{"formula": "orthorhombic InAlN2", "sg": "Pmn21", "case": "V_{In} (q = 0) defect, supercell of 32 atoms", "xc": "DFT (LDA)", "net spin moment of the cell [μB]": 2.952, "largest spin moment on one atom [μB]": 0.398}
{"formula": "rutile GeO2", "sg": "P42/mnm", "case": "N_{O} defect, sublattice concentration 1/16", "xc": "TPSS", "net spin moment of the cell [μB]": 1, "largest spin moment on one atom [μB]": 0.592}
{"formula": "trigonal Al3PAs2", "sg": "P3m1", "case": "Li_{i} (q = 0) defect, supercell of 24 atoms", "xc": "r2SCAN+D3(BJ)", "remark": "doubtful", "net spin moment of the cell [μB]": 0.308, "largest spin moment on one atom [μB]": 0.006}
{"formula": "rock-salt NaF", "sg": "Fm-3m", "case": "Pb substituting for Na, 1 in 16", "xc": "DFT (PBEsol)", "net spin moment of the cell [μB]": 0.999, "largest spin moment on one atom [μB]": 0.238}
{"formula": "monoclinic ferroelectric SnPS3", "case": "Al_{Sn} defect (9-fold site), 25% Al-doped", "xc": "DFT (LDA)", "net spin moment of the cell [μB]": 1, "largest spin moment on one atom [μB]": 0.393}
{"formula": "trigonal Cs2PdC2", "sg": "P-3m1", "case": "Ga_{C} defect, sublattice concentration 1/12", "xc": "DFT (PBEsol)", "net spin moment of the cell [μB]": 1, "largest spin moment on one atom [μB]": 0.432}
{"formula": "monoclinic MgZnO2", "sg": "Cm", "case": "Ni_{Zn} defect (site 1 of 4), 25% Ni-doped", "xc": "DFT (r2SCAN)", "net spin moment of the cell [μB]": 2, "largest spin moment on one atom [μB]": 1.687}
{"formula": "cubic GaAl3N4", "sg": "P-43m", "case": "V_{Al} (q = 0) defect, supercell of 32 atoms", "xc": "DFT (PBEsol)", "net spin moment of the cell [μB]": 3, "largest spin moment on one atom [μB]": 0.422}
{"formula": "trigonal WMoSe3Te", "sg": "P3m1", "case": "V_{W} (q = 0) defect, supercell of 24 atoms", "xc": "PBE+D3(BJ)", "remark": "doubtful: the moment doesn't fit the electron count, so bands are partly filled on this k-mesh", "net spin moment of the cell [μB]": 1.704, "largest spin moment on one atom [μB]": 0.230}
{"formula": "monoclinic InAlSe2", "sg": "Cm", "case": "Zn_{Al} defect (site 3 of 3), 16.7% Zn-doped", "xc": "PBE+D3(BJ)", "remark": "doubtful: the moment doesn't fit the electron count, so bands are partly filled on this k-mesh", "net spin moment of the cell [μB]": 0.832, "largest spin moment on one atom [μB]": 0.083}
{"formula": "WSSe", "case": "As_{S} defect in a sheet, sublattice concentration 1/12", "xc": "DFT (PBE)", "remark": "doubtful", "net spin moment of the cell [μB]": 0.437, "largest spin moment on one atom [μB]": 0.028}
{"formula": "trigonal SnSSe", "sg": "P3m1", "case": "Sb_{Se} defect, -1.2% biaxial strain in the (0001) plane, 1/9 doping", "xc": "PBE+D3(BJ)", "remark": "doubtful", "net spin moment of the cell [μB]": 0.242, "largest spin moment on one atom [μB]": 0.039}
{"formula": "Bi3SbS6", "case": "Sn_{Bi} defect (site 2 of 3) in a sheet, sublattice concentration 1/6", "xc": "DFT (PBEsol)", "remark": "doubtful: the moment doesn't fit the electron count, so bands are partly filled on this k-mesh", "net spin moment of the cell [μB]": 0.778, "largest spin moment on one atom [μB]": 0.168}
{"formula": "HgZn2Sn3P6", "sg": "P-4m2", "case": "Ga substituting for Sn (site 2 of 2), 1 in 6", "xc": "DFT (r2SCAN)", "remark": "doubtful", "net spin moment of the cell [μB]": 0.014, "largest spin moment on one atom [μB]": 0.001}
{"formula": "rhombohedral RbLaS2", "sg": "R-3m", "case": "As_{S} defect, sublattice concentration 1/14", "xc": "vdW-DF-cx", "net spin moment of the cell [μB]": 1, "largest spin moment on one atom [μB]": 0.583}
{"formula": "PbSb2O6-type CaSb2O6", "sg": "P-31m", "case": "Ge_{Sb} defect, sublattice concentration 1/16", "xc": "DFT (r2SCAN)", "net spin moment of the cell [μB]": 1, "largest spin moment on one atom [μB]": 0.127}